r2SCAN gives Sb_Ga in monoclinic Ga2O3 (neutral defect on the octahedrally coordinated Ga site) a distance from Sb to O (the 2 nearest O) of 2.14 Å, a stretching force constant between Sb and O (the 2 nearest O) of 5.3 eV/Å², a distance from Sb to O (the 3rd nearest O) of 2.16 Å, a stretching force constant between Sb and O (the 3rd nearest O) of 4.0 eV/Å², a distance from Sb to O (the 4th nearest O) of 2.24 Å and a stretching force constant between Sb and O (the 4th nearest O) of 2.2 eV/Å².